DFT results

rev-vdW-DF2//r2SCAN+rVV10 gives the reaction Zr* + 4 F* + 2 CH3COOH(g) → Zr vacancy + ZrF2(CH3COO)2(g) + 2 HF(g) at a top Zr atom (originally bonded to 6 F) on β-ZrF₄ (100) facet (1.54 nm² cell) (remark: r2SCAN+rVV10 missed its lab check on which materials etch) an energy of the overall reaction per atom removed of 2.88 eV.